We ran r2SCAN+rVV10 on SiMe3F adsorbed on α-cristobalite SiO2(101) with 4.9 single silanols per nm² (coverage 0.61 per nm², intact) (remark: this method missed its lab check) and found that its energy of adsorption, negative when adsorption is favorable is -0.58 eV.
We ran rev-vdW-DF2//r2SCAN+rVV10 on SiMe3(OH) adsorbed on fluorinated monoclinic HfO2(-111), with 18.3 F per nm² (0.76 intact molecules per nm²) (remark: not checked against measurements; the surface is metastable, as it has a lower form; a bond of the surface opens) and found that its energy of adsorption, negative when adsorption is favorable is -1.30 eV.
When MeNH2 adsorbed on bare Si(100), with buckled dimers (p(2×2)) (0.85 intact molecules per nm²) is calculated with HSE06-D3//r2SCAN+rVV10 (remark: the same calculation in r2SCAN+rVV10 missed its lab check), the energy of adsorption, negative when adsorption is favorable is -1.94 eV.
We ran ωB97M-V//r2SCAN+rVV10 on Sn(OMe)4 adsorbed on hydroxylated α-Al2O3(0001), with 15.3 bridging OH per nm² (0.73 intact molecules per nm²) (remark: not checked against measurements) and found that its energy of adsorption, negative when adsorption is favorable is -2.02 eV.
When EtSH adsorbed on Si0.5Ge0.5(100), with OH on each dimer's Si and H on its Ge, on alternate sides of the row (0.82 intact molecules per nm²) is calculated with rev-vdW-DF2//r2SCAN+rVV10 (remark: not checked against measurements; one random arrangement of the alloy), the energy of adsorption, negative when adsorption is favorable is -0.55 eV.
When CO on the (10-15) surface of ruthenium precovered with 8.9 oxygen atoms per nm² (1.35 nm² surface supercell) is calculated with rev-vdW-DF2 (remark: this method missed its lab check on clean surfaces; the search may have missed a lower arrangement of the layer), the E_ad (negative = bound) is -1.47 eV and the shift in adsorption energy vs. the clean surface (positive if weaker) is 0.70 eV.
We ran rev-vdW-DF2//r2SCAN+rVV10 on HCl adsorbed on GaAs(100)-(2×2), ending in As-S pairs (0.78 intact molecules per nm²) (remark: not checked against measurements) and found that its energy of adsorption, negative when adsorption is favorable is -0.35 eV.
We ran rev-vdW-DF2 on CoCp(CO)2 adsorbed on bare CoSi2(111), ending in a Si-Co-Si trilayer (coverage 0.91 per nm², intact) (remark: not checked against measurements; partly dissociated, with a bond stretched by over 18%) and found that its energy of adsorption, negative when adsorption is favorable is -1.56 eV.
When AlMe2Cl adsorbed on hydroxylated monoclinic ZrO2(-111), with 4.5 bridging OH per nm² (0.75 intact molecules per nm²) is calculated with r2SCAN+rVV10 (remark: not checked against measurements; partly dissociated, with a bond stretched by over 18%; counts from the monomer, though the vapour can be largely dimers; a bond of the surface opens), the energy of adsorption, negative when adsorption is favorable is -2.84 eV.
When SiH(NMe2)3 adsorbed on β-Si3N4(0001) with 6.0 F and 6.0 NH per nm² (0.67 intact molecules per nm²) is calculated with rev-vdW-DF2//r2SCAN+rVV10 (remark: not checked against measurements), the energy of adsorption, negative when adsorption is favorable is -0.57 eV.
We ran RPBE-D3//r2SCAN+rVV10 on MoO2Cl2 adsorbed on GaN(0001), with NH2 on three in four of the top Ga atoms and NH3 on the rest (coverage 0.95 per nm², intact) (remark: not checked against measurements; the slab has an unscreened polarization field) and found that its energy of adsorption, negative when adsorption is favorable is -0.54 eV.
We ran RPBE//rev-vdW-DF2 on H2 adsorbed on Mo(110) precovered with 1.1 PhEt per nm² (1.75 nm² cell, PhEt: ethylbenzene) (remark: the same calculation in rev-vdW-DF2 missed its lab check on clean surfaces; it may split as it lands) and found that its E_ad (negative = bound) is -0.20 eV.